{"compound": "[TeF3(OH)] species in an aqueous medium", "system": "see-saw coordination, S = 0 state", "method": "ωB97M-V/SMD//B3LYP-D4 with no outer waters", "min. Te-F Wiberg bond order (WBO)": 0.48, "Te–F Wiberg bond index (highest value)": 0.60, "Wiberg index for the tellurium–hydroxide bond": 0.83}